DFT results

CdTe, doped with 10^19.5 cm⁻³ Cu and 10^19 cm⁻³ S, grown at 400 °C with anion share 1 by r²SCAN (remark: in holes, at the solubility limit) -> log10 of the doping limit per cm³ 19.18
La5Ni2Rh3 (space group Immm) by r²SCAN+rVV10 -> work function of the lowest termination of the easiest face 2.48 eV
cubic antiperovskite Sr3AsN by r²SCAN+rVV10 -> volume 26.0 Å³/atom
SrLaRh2Si2 (space group P4/nmm) by r²SCAN+rVV10 -> formation energy -0.90 eV/atom
boron monoselenide (space group R-3m) by r²SCAN+D4 -> calculated band gap 2.13 eV
Li2HgO2 (space group I4/mmm) by r²SCAN+rVV10 -> volume 11.3 Å³/atom
Na2ZrN2 (space group P-3m1) by r²SCAN+rVV10 -> formation energy -0.88 eV/atom
CsPt2Ge2 (space group I4/mmm), (001) surface plane by PBE -> work function 1.68 eV
KNaO (space group P4/nmm) by HSE06+D3 -> calculated band gap 4.30 eV
arsenopyrite-type FeSbS, (010) surface plane, no spin by r²SCAN+rVV10 -> surface energy 1.29 J/m2
Cu5In2Al3O10 (space group C2/m) by r²SCAN -> magnetic moment 0.00 μB/atom
Yb3GeO (space group Pnma), (100) surface plane by r²SCAN+rVV10 -> surface energy 1.39 J/m2
CsTmS2 (space group P63/mmc) by r²SCAN+rVV10 -> density 5.50 g/cm³, energy above competing phases -97 meV/atom
Sr2SnF6 (space group P-1) by r²SCAN+rVV10 -> calculated least direct gap 3.97 eV
BP (3C polytype, 12 µm layer, dopant conc. 2E+15 cm⁻³) by PBE bands corrected to HSE06 with PBE electron-phonon scattering, in energy-diffusion and device equations -> breakdown voltage 603 V, peak field at breakdown 0.734 MV/cm
MgAlSi (space group Pnma), (001) surface plane by RPBE -> adsorption energy of H by RPBE -0.17 eV